DFT results

[r2SCAN] HfN (hafnium(III) nitride) [P6₃/mmc], -0.75% uniaxial strain parallel to [0001]: average transverse strain = 0.130 %
[r2SCAN] CuAg [R-3m], -1.5% uniaxial strain parallel to [0001]: average transverse strain = 0.465 %
[r2SCAN] ZnS (zinc monosulfide) [P6₃mc], +0.75% uniaxial strain parallel to [1-100]: average transverse strain = -0.225 %
[r2SCAN] Ga₂Mo₂C [P6₃/mmc], -1.6% uniaxial strain parallel to [0001]: average transverse strain = 0.540 %